Simulation summary

Task: estimate the GGA-PBE result for HfZrO4 (I41/a) (+1.5% uniaxial strain along [001]) (remark: doubtful).
Answer: hole mass (harmonic mean over directions) 1.317 m_e

Task: estimate the rev-vdW-DF2 result for trigonal calcium tin bromide Ca3SnBr8 (P3m1).
Answer: hole mass (harmonic mean over directions) 2.721 m_e